Calculated properties

formula & symmetry & case & experiment & theory & remark & result \\
\hline
AuNiPdGe & P3m1 & - & - & DFT (LDA) & doubtful & mean Fermi velocity 3.637 10⁵ m/s \\
Ge$_{2}$Si$_{2}$TaTi & F222 & - & - & DFT-PBEsol & - & volume 15 Å³ per atom \\
KLaO$_{6}$Ru$_{2}$ & I$\bar{4}$2m & - & - & LAK & - & magnetic moment 0.4 μB per atom \\
MoW & R$\bar{3}$m & - & - & DFT-PBEsol & - & density of states within about 0.2 eV of the Fermi level 0.801 states/eV per atom; mean Fermi velocity 6.615 10⁵ m/s \\
InGaAlAs3 & P3m1 & - & - & PET-OMat-S (machine-learned potential) & - & volume 26 Å³ per atom \\
PbSb2Te4 & - & sheet & - & DFT-r2SCAN & - & electron affinity 4.3 eV \\
ZrTiSi4 & Amm2 & +1% uniaxial strain along [010] & - & DFT-PBE & - & calculated band gap 0.0 eV \\
GeSn & C2/m & biaxially strained by +4.5% in the (010) plane, cell otherwise fixed & - & GFN1-xTB (tight binding) & - & energy relative to the unstrained cell 73.69 meV/atom; mean in-plane stress, positive in tension 11.56 GPa \\
BiIn & P4/nmm & +2.4% uniaxial deformation along [001], cell otherwise fixed & - & PBEsol+SOC & - & calculated band gap 0.0 eV \\
GeSi$_{3}$ & C2 & - & - & PBE+SOC & doubtful & density of states within about 0.2 eV of the Fermi level 0.091 states/eV per atom \\
O$_{4}$SiSn & I$\bar{4}$m2 & - & - & DFT-PBE & - & volume 12 Å³ per atom \\
BCoMn & Pnma & - & - & PET-OMat-S (machine-learned potential) & not the ground state & volume 9 Å³ per atom \\
Ge2AlTaO6 & P4/mmm & - & - & DFT-PBE & - & formation energy -1.9 eV per atom \\
NiBe & Pm-3m & - & density 6.25 g/cm³ (B2), a = 2.612 Å (CsCl type) & DFT-r2SCAN & - & density 6.476 g/cm³; mean distance to the nearest neighbour 2.242 Å; lattice constant a 2.589 Å; mean distance from the Be site to its 8 nearest neighbours 2.242 Å \\
wurtzite GeSi & - & - & - & DFT-PBE & - & energy relative to the Pmma structure 25.77 meV/atom \\
α-NaFeO2-type HfN$_{2}$Sr & - & - & - & DFT-PBE & - & volume 15 Å³ per atom \\